formula & space group & functional & incompressibility [GPa] \\
\hline
cubic CaLaAuGe (calcium lanthanum gold germanide) & F$\bar{4}$3m & DFT (r2SCAN) & 62 \\
monoclinic Ga$_2$SrSi$_2$O$_8$ & P2$_1$/c & DFT (r2SCAN) & 77 \\
monoclinic BaSi$_2$TeO$_8$ & C2/m & DFT (r2SCAN) & 70 \\
cubic intermetallic HfCoRuGa & F$\bar{4}$3m & DFT (r2SCAN) & 207 \\